Computed values

Task: estimate the HSE06-D3(BJ)//r2SCAN+rVV10 result for the reaction H2Se(g) → SeH* + H* (dissociative adsorption; SeH goes to the Ga atom and H to the As atom) at two bonded surface atoms (bare Ga and bare As) on clean (110) face of GaAs (1.35 nm² supercell) (remark: not checked against measurements).
Answer: E_ads of the unreacted molecule (negative = bound) -1.03 eV and reaction energy with the separated reactants as the zero of energy, to the product -1.28 eV

Q: What does r2SCAN+rVV10 give for a loss peak (mostly the symmetric C-H stretch of CH2 bonded to C and three Ru) in the infrared difference spectrum (after less before, reacting groups only, field normal to the surface, 20 cm-1 line width) of the step Et* → CH2=CH2* + H* (earlier: Et is adsorbed alone) on bare Ru(0001) surface (1.0 nm² surface cell) (remark: such values missed their lab check in r2SCAN+rVV10; the product may have lower forms)?
A: The harmonic vibrational frequency is 2404 1/cm.

Q: What does RPBE + defect scattering theory give for Ru_i–V_Al in Ni2Al3 (space group P-3m1, trigonal) (vacancy on the 1a Al site, in a hole beside the vacant site) (remark: not checked against measurements)?
A: The direction-averaged residual resistivity per atomic percent in the dilute limit is 30.0 μΩ cm per at.%.

Task: estimate the rev-vdW-DF2//r2SCAN+rVV10 result for the reaction Zr* + 4 F* + 3 Hacac(g) → Zr vacancy + ZrF(acac)3(g) + 3 HF(g) at a top Zr atom (originally bonded to 6 F; already out on the surface, 6.4 Å from its lattice site) on fluorinated (-111) facet of m-ZrO2 carrying 18.0 F per square nanometre (reconstructed surface, 1.33 nm² cell) (remark: r2SCAN+rVV10 missed its lab check on which materials etch; the surface has many rebuilt forms, and lower ones may exist; the surface is metastable, as it has a lower form).
Answer: net reaction energy per atom removed 2.11 eV

Q: What does PBEsol on HSE06 geometries give for a Ga dangling bond (backed by three N) with added Cl (charge 0; 0.1 Å into the GaN from the interface at the Ga face (0001) of GaN; nearest its centre are Cl at 1.1 Å, Ga at 1.1 Å and N at 2.2 Å) in a stack of Al2SiO5 layer on the (0001) surface of GaN (remark: atoms' shifts narrowly missed their lab check; one small model of the interface; includes a wider rearrangement of the stack)?
A: The initial-state shift in the 2p binding energy of one gallium atom caused by the defect centered 1.1 Å away is 0.61 eV, the initial-state shift in the 1s binding energy of one nitrogen atom caused by the defect centered 2.2 Å away is 0.11 eV, the initial-state shift in the 1s binding energy of one nitrogen atom caused by the defect centered 2.5 Å away is 0.23 eV, the initial-state shift in the 1s binding energy of one nitrogen atom caused by the defect centered 2.6 Å away is 0.32 eV, the initial-state shift in the 2p binding energy of one gallium atom caused by the defect centered 2.9 Å away is -0.08 eV and the initial-state shift in the 1s binding energy of one oxygen atom caused by the defect centered 3.1 Å away is 0.45 eV.

Q: What does r2SCAN+rVV10 give for the band of the O-H stretch of weakly hydrogen-bonded OH bonded to two Zn (one mode per cell) at the reacting site after the step O-H* + O-AlCl2* → (O)2AlCl* + HCl (earlier: AlCl3 monomer binds at O-H and loses Cl as HCl) on amorphous InGaZnO4 with 6.9 OH per nm² (1.2 nm² cell) (remark: such values missed their lab check in r2SCAN+rVV10; one small patch, and a learned potential made the glass; other bonds also changed, which the equation doesn't show; the product may have lower forms; rough for a hydrogen-bonded group)?
A: The anharmonic frequency (Morse estimate) is 3433 1/cm.

Task: estimate the ωB97M-V/SMD//B3LYP-D4 result for the aqueous Sn(OH)3-OSn(OH)3 + HF2⁻ reaction (Sn–O cleavage, SnO2 cluster model) (with 2 extra explicit water molecules and 1 M etchant, route where the new group first attaches to the metal) (remark: this method missed its lab check; includes the metal's uptake of water; the metal may hold too few waters; forms with a further bridge, which can be much lower, were left out).
Answer: ΔE_el(separated reactants → reactant complex) -110.9 kJ mol⁻¹, electronic energy of the first saddle point (Sn–F bond making with H transfer) relative to the separated-reactant asymptote -101.2 kJ mol⁻¹, electronic energy of INT1 (scissile bond intact, new group other than water bound to the metal) relative to the isolated reactants -171.5 kJ mol⁻¹, electronic energy of the second transition state (formation of the Sn–F bond) with respect to the isolated reactants -155.7 kJ mol⁻¹, electronic energy of the second intermediate (bond intact, new non-water ligand on the metal) relative to separated reactants -224.5 kJ mol⁻¹ and relative electronic energy of TS3 (Sn-O scission, separated reactants set to zero) -173.2 kJ mol⁻¹

Task: estimate the transition-state theory on rev-vdW-DF2 result for a single Na adatom on the clean (0001) surface of α-quartz SiO2, reconstructed into siloxane bridges (remark: the same calculation in r2SCAN+rVV10 missed its lab check on barriers; the search for paths was incomplete; a saddle lies slightly off the traced path; the prefactor is assumed, and may be tenfold off; only a scale, as the barrier is under 3 kT).
Answer: single-path hopping rate in the second most favourable direction at 400 °C 1.1e+12 s⁻¹

Task: estimate the TASK result for H_i near the o-Hf0.5Zr0.5O2(100)/a-Al2O3 interface (interface 2, 0.2 Å deep in orthorhombic Hf0.5Zr0.5O2, binds 1 O when in charge state +1 and 1 Al when in charge state -1) (remark: one site in one model; a metastable level in HSE06; the H stays a proton, with its electrons on the stack's own atoms; its depth differs with its charge; the same calculation in HSE06 missed its lab check).
Answer: ε(0/-1) above the valence band of orthorhombic-phase Hf0.5Zr0.5O2 1.50 eV

Q: What does r2SCAN-D4 on a saddle from the learned potential OrbMol-v2 give for the gas-phase oxidative addition Rh(MeCp) + CH4 → RhH(MeCp)(CH3) (remark: not checked against measurements; DFT didn't confirm this saddle)?
A: The electronic energy of the step 1 of 2 transition state on the triplet surface relative to separated reactants is 245.4 kJ mol⁻¹.

Task: estimate the PBE0-D3(BJ)/SMD//B3LYP-D4 result for the aqueous cleavage of the Si-Si bond of Si(SiH3)2F-SiH3 (a cluster model of silicon) by acid hydrolysis with H3O⁺ (3 further explicit waters, etchant at 1 mol/L, a second alternative to the lowest path found, associative path) (remark: this method missed its lab check; probably too high, as the hydronium must stay beside the bond).
Answer: Gibbs energy of activation at 25 °C taken as the largest increase from the reactants or any preceding minimum 169.4 kJ mol⁻¹

Q: What does HSE06 (partly with r2SCAN force constants) + T-matrix and Boltzmann transport give for Zr on Al's site in α-Al2O3 (space group R-3c) (neutral, 1 unpaired electron, 1e20 defects/cm³) (remark: the same calculation in r2SCAN missed its lab check; leaves out scattering by the defect's spin or reorientation)?
A: The average phonon-defect relaxation rate 1/τ at 2 THz, force-constant change only is 1.4 ns⁻¹, the average phonon-defect relaxation rate 1/τ at 3 THz, force-constant change only is 8.3 ns⁻¹, the average phonon-defect relaxation rate 1/τ at 4 THz, force-constant change only is 32 ns⁻¹, the average phonon-defect relaxation rate 1/τ at 6 THz, force-constant change only is 170 ns⁻¹, the average phonon-defect relaxation rate 1/τ at 8 THz, force-constant change only is 140 ns⁻¹ and the average phonon-defect relaxation rate 1/τ at 12 THz, force-constant change only is 140 ns⁻¹.

Task: estimate the rev-vdW-DF2 result for an ordered monolayer of the carboxylic acid C13H26O2 (R-COOH → RCOO* + ½ H2, R = dodecyl) on bare Cu(110) (5.58 molecules per nm², 1 per cell).
Answer: number of gauche dihedrals in the tail chains 0 per cell, mean number of adsorbate–substrate bonds 2 per molecule and bond length ⟨r(O_mol–Cu_surf)⟩ 1.94 Å

Q: What does CCSD(T)//ωB97X-D3(BJ) give for the gas-phase ligand exchange NiCl2 + SiH3N(CH3)2 → Ni(N(CH3)2)Cl + SiH3Cl (remark: not checked against measurements; a large T1 diagnostic)?
A: The 298 K reaction enthalpy is 15.2 kJ mol⁻¹.

Q: What does r2SCAN give for heavily titanium-doped 3C-SiC (F-43m, doping concentration 3.0×10²¹ cm⁻³, 6.25% C-site substitution) (neutral dopants in a periodic supercell, lattice constants fixed at the undoped r2SCAN values, 3m site symmetry, without SOC) (remark: not checked against measurements; the valence band edge is ill-defined)?
A: The computed mean energy of the Ti d level in the gap (above the valence band edge) is 1.28 eV, the computed bottom of the Ti d level in the gap (above the valence band edge) is 0.800 eV, the computed top of the Ti d level in the gap (above the valence band edge) is 1.95 eV, the filling of the Ti d level in the gap is 100 % and the share on Ti of the Ti d level in the gap is 46 %.

Q: What does binary-encounter-Bethe (BEB) theory on G0W0 levels//ωB97X-D3(BJ) give for gaseous PdCp(NH2) (name: amido(cyclopentadienyl)palladium) (remark: not checked against measurements)?
A: The total electron-impact ionization cross section at 50 eV is 21.2 Å², the total electron-impact ionization cross section at 70 eV is 22.3 Å², the total electron-impact ionization cross section at 100 eV is 21.7 Å², the total electron-impact ionization cross section at 200 eV is 17.5 Å², the total electron-impact ionization cross section at 500 eV is 10.4 Å² and the total electron-impact ionization cross section at 1000 eV is 6.33 Å².

Q: What does DD-PBE0 on r2SCAN geometries give for an added molybdenum atom in densified amorphous SiO2 (net charge +1, mean of the cells) (remark: not checked against measurements; the glass is a bond-switching model; an electronic state is unsure)?
A: The migration barrier over 10 Å from the lowest-energy site is 1.18 eV.

Task: estimate the DD-r2SCAN result for a Rh_In center in InP (total magnetic moment 1 μB for q = +1 and 2 μB for q = 0) (remark: the spin is unsure).
Answer: E(+/0) - E_VBM 0.55 eV and E_CBM - E(+/0) 0.92 eV

Q: What does r2SCAN molecular dynamics give for one impact of a neutral 5 eV O atom on free monolayer of h-BN (incident along the normal, aimed at a point 0.1 Å from the highest B atom, on a line that passes 0.10 Å from B at the top and 1.38 Å from N at the top, slab at 0 K) (remark: the total energy wasn't well conserved; one trajectory, not a mean)?
A: The energy of the most energetic B recoil in the target is 2.07 eV and the energy of the most energetic N recoil in the target is 0.66 eV.

Q: What does RPBE//rev-vdW-DF2 give for cyclo[CCHCHCHCH] adsorbed on Si-terminated hexagonal MoSi2(10-11) (remark: the same calculation in rev-vdW-DF2 missed its lab check)?
A: The E_f (vs. CH4(g), H2(g)) is 6.74 eV.

Task: estimate the TASK result for a vacancy on a Si site near the interface of pseudomorphic Ge on (001) Si (3.4 Å into Si from interface 1, 4-fold Si-coordinated site) (remark: one site in one model; shallow levels aren't counted).
Answer: single stable charge state over the full range of E_F in the Ge gap -2 e

Task: estimate the RPBE//rev-vdW-DF2 result for the reaction Al(CH3)2* → Al(CH3)* + CH3* on the Al/Rh termination of RhAl(110) precovered by C at 8.9 per nm² (supercell area of 1.01 nm²) (remark: the surface itself rearranges; the layer rearranges into a lower form than its reference; the layer has a lower arrangement that the search missed; counts from the reactant's rearranged layer; the top may be too high, as its layer is in a higher form than the reactant's; may include a further rebuilding of the surface; the layer is metastable; no saddle, and the path may rise further).
Answer: E_max(proposed path) − E(adsorbed reactant) 0.21 eV and E_max(proposed path) − E(separately adsorbed products) 0.90 eV

Q: What does LAK on r2SCAN geometries give for an O atom (bonded to 1 Ga and 2 Zn at 1.79 to 1.94 Å) in amorphous Ga-Zn-O with Ga:Zn = 1:1 (pristine, quenched model 6) (remark: such values missed their lab check; a learned potential made the glass)?
A: The ¹⁷O quadrupole coupling C_Q (eQV_zz/h) is 4.17 MHz.

Q: What does rev-vdW-DF2 give for HCOO* on F-precovered Ir(211), 12.8 F nm⁻² (supercell area of 1.09 nm²) (remark: this method missed its lab check on clean surfaces)?
A: The ΔE_form with H2O, CH4 and H2 gases as the energy reference is 1.84 eV and the change in E_ads with respect to the pristine surface (positive = less strongly bound) is 1.42 eV.